Crystal  Space group  Case  Functional  Result
Ba4Bi3  I-43d  +1.5% biaxial strain in the (111) plane, other dimensions held  PBEsol  elastic strain energy 3.178 meV/atom; average of the two in-plane principal stresses (tension taken as positive) 0.868 GPa
orthorhombic Pt3Cu  Pmmm, orthorhombic  -1.2% [001] uniaxial strain  MACE-MPA-0 (machine-learned potential)  elastic strain energy 1.452 meV/atom; uniaxial stress σ (positive in tension) -2.705 GPa